{"compound": "LaY", "space_group": "R-3m", "method": "r²SCAN", "density [g/cc]": 5.36, "cohesive energy E_c [eV per atom]": 3.97}